First-principles data

optB88-vdW//rev-vdW-DF2 predicts that the decomposition of surface-bound HCHO to surface-bound CH<sub>2</sub> and O on Mo(110) with 1.8 coadsorbed CH<sub>2</sub>CHCHCH<sub>2</sub> per nm² (1.12 nm² cell) (remark: the same calculation in rev-vdW-DF2 missed its lab check on clean surfaces' barriers; the layer has a lower arrangement that the search missed) has a forward barrier E<sub>a</sub>,fwd, referenced to the adsorbed reactant of 0.48 eV, a reverse reaction barrier with respect to separately adsorbed products of 2.02 eV and a ΔE<sub>TS</sub> relative to the clean surface (gas-phase reference for both) of 0.00 eV.
CCSD(T)//ωB97X-D3(BJ) predicts that the gas-phase dissociative electron attachment e⁻ + GaMe2(SiCl3) → GaMe2 + SiCl3⁻ (remark: not checked against measurements) has a 0 K thermochemical threshold energy of 0.26 eV.
RPBE gives Ge diffusion along the Σ5 (310)[001] symmetric tilt grain boundary in fcc Rh (remark: the same calculation in r2SCAN missed its lab check) a segregation energy from the Rh lattice interior, most stable bulk site as reference (negative = stable segregation) of -0.58 eV.
DFT-PBEsol gives a Zr monomer on Cu(110) (remark: the same calculation in r2SCAN+rVV10 missed its lab check on barriers; the adatom is metastable, as it's lower once it enters or rearranges the surface) a minimum activation energy for surface diffusion by hopping of 0.032 eV, a hopping diffusion barrier along the second easiest direction of 1.968 eV and an adatom–substrate atom exchange barrier of 0.034 eV.
r2SCAN molecular dynamics predicts that the recoil ejection of OH from the surface of rearranged form of amorphous HfO2 with F, then modified (added HF: 3.3 per nm²) (kick along the outward normal to the group OH as a whole, which has 3 O-Hf bonds to the surface and whose O lies 3.07 Å below the highest atom, 1.19 nm² cell at 0 K, one trajectory after a recoil of 8.114 eV) (remark: a learned potential made the glass) has a potential energy gain after 5.74 fs of 1.10 eV, a potential energy gain after 12.19 fs of 3.15 eV, a potential energy gain after 18.68 fs of 4.56 eV, a potential energy gain after 29.12 fs of 5.44 eV, a potential energy gain after 42.58 fs of 6.60 eV and a potential energy gain after 58.92 fs of 6.66 eV.
HISS gives interstitial-type H defect near the boundary of non-crystalline Y<sub>2</sub>O<sub>3</sub> on non-crystalline SiO<sub>2</sub> (1.3 Å into the amorphous SiO2 from interface 1, bonded to 1 O at charge +1, bonded to 1 Si at charge -1, Fermi level at the VBM of amorphous Y2O3, against H2 molecules) (remark: one site in one model; includes a wider rearrangement of the stack; not converged with the cell's size; not checked against measurements) an E^f (q = -1) of 3.80 eV.
rev-vdW-DF2 gives the band of the skeletal bend at CH bonded to two C and Pt (mixed with the skeletal bend at C bonded to three C and Pt; the lower in wavenumber of 2 such; one mode per cell) at the reacting site after the step Pt(MeCp)Me3 → Pt(MeCp)Me2* + Me* on Ru(0001)-(2×2)-O (hcp hollow, 1/4 ML) (1.0 nm² cell) (remark: such values missed their lab check in r2SCAN+rVV10; the product may have lower forms) a vibrational frequency in the harmonic approximation of 289 cm⁻¹.
CCSD(T)//ωB97X-D3(BJ) predicts that the gas-phase protolysis SiHCl3 + (CH3)3CNH2 → SiHCl2NHC(CH3)3 + HCl (remark: the same calculation in ωB97M-V missed its lab check on activation energies) has a ΔH‡ (298 K, singlet path, vs. separated reactants) of 32.8 kJ mol⁻¹.
r2SCAN+rVV10 gives the removal of one surface atom as SrCl2(g) on initially bare tetragonal SrTiO3(001), TiO2-ended, after replacing 7.4 O per nm² by 2 Cl each (1.21 nm² cell) (remark: not checked against measurements; a rebuilt layer, which a real surface needn't reach; an upper bound) a ΔE<sub>removal</sub> at the most favorable site found, with any ligands drawn from the surface of 3.46 eV.
ωB97M(2) with measured sublimation enthalpies and rev-vdW-DF2's formation energy of the solid predicts that the reaction 2 Co(iPr-amd)2(g) + 1/2 Si2Cl6(g) → Co2Si(s) + 7/2 CH3CH(CH3)NC(CH3)NC(CH3)CH3(g) + CH3CHCH2(g) + 1/2 CH3CN(g) + 3 HCl(g) + 1/2 NH3(g) (iPr-amd: N,N'-diisopropylacetamidinate) (remark: the same calculation in ωB97M-V missed its lab check) has a reaction enthalpy ΔH at T = 298 K of 3.59 eV.
PBEsol on rescaled r2SCAN geometries gives one Ar atom captured by the N monovacancy in dititanium nitride (Ti<sub>2</sub>N) (space group P4<sub>2</sub>/mnm) (Ar next to 6 Ti, including the vacancy's formation, Ar taken from Ar gas, removed N referred to the pure element) (remark: not checked against measurements) a solution energy E<sub>sol</sub> excluding zero-point energy of 10.96 eV and a zero-point-corrected dissolution energy (zero-point term from r²SCAN) of 11.01 eV.
HSE06 on r2SCAN geometries gives an O atom (bonded to 2 In and 2 Zn; 3.04 Å from the defect) at an O vacancy (charge +2; the missing O was bonded to 4 Zn; nearest metals Zn at 2.5 Å, Zn at 2.6 Å, Zn at 2.6 Å, Zn at 2.9 Å and Zn at 3.0 Å) in non-crystalline In–Ga–Zn oxide with [In]:[Ga]:[Zn] = 5:1:6 (remark: such values missed their lab check; a learned potential made the glass) a ¹⁷O QCC (C_Q) of -2.08 MHz.